First-principles data

| Compound | Symmetry | System | Theory | Result |
|---|---|---|---|---|
| monoclinic AuPd4Sn | C2/m, monoclinic | - | PET-MAD-S 1.6 (machine-learned potential) | formation energy from the elements -0.34 eV per atom |
| BaIn2Rh | - | (001) surface slab, ≈8 Å thick, In → Mg substitution at the outermost In sites | HSE06 | vacuum work function 3.29 eV |
| monoclinic Al2Ga3InN6(100) surface | C2, monoclinic | 14.4 Å slab | HISS+SOC | valence band maximum below the vacuum level 6.93 eV |
| orthorhombic BGa2N3(100) surface | Imm2, orthorhombic | 4.4 Å slab | HLE17 | electron affinity χ 4.87 eV |